Zr3CoCu2 in #65 by r2SCAN => net spin moment 0.1 μB/atom
Ti5RhPd4 in P4/mmm by r2SCAN => net spin moment 0.0 μB/atom